DFT results

Crystal	System	Functional	Remark	Result
Si(100)-(2×1), with one H on each dimer atom	reaction Si-H* + Ge(OEt)4 → Si-Ge(OEt)3* + EtOH (ligand exchange on a hydrogen-ended surface), 1.18 nm² cell	HSE06-D3(BJ)//r2SCAN+rVV10	crowded by its periodic images; its k-points omit Γ, so the gap may be too wide	calculated thin-slab E_g at the TS including surface states 2.11 eV
α-cristobalite SiO2(101) slab with 4.9 single Si–OH groups per square nanometer of surface	reaction O-SiH(NMe2)2* + tBuOH → O-SiH(NMe2)(OtBu)* + HNMe2 (co-reactant's ligand exchange; following O-H* + SiH(NMe2)3 → O-SiH(NMe2)2* + HNMe2; the grafted Si is bonded to one O of the surface), in-plane supercell area of 1.63 nm²	r2SCAN+rVV10	-	calculated pre-reaction bandgap of the thin slab with surface states included 4.43 eV; calculated thin-slab band gap including surface states after the reaction and removal of any gaseous product 4.36 eV
Br-Ge(100) surface (2×1, 1 Br on each dimer atom)	etch step (*Ge)2GeBr2 + HCl(g) → (*Ge)GeBr2Cl + *GeH (HCl breaking the Ge-Ge back bond; once the site has reacted with 1 Br2), simulation cell of 1.28 nm²	HSE06-D3(BJ)//r2SCAN+rVV10	includes the strain of a crowded layer; its k-points omit Γ, so the gap may be too wide; one ligand starts as a bridge to another atom	calculated pre-reaction bandgap of the thin slab with surface states 1.41 eV; highest occupied level of the slab relative to the vacuum level before reaction -6.20 eV; energy of the lowest unoccupied state of the initial slab, referenced to vacuum -4.79 eV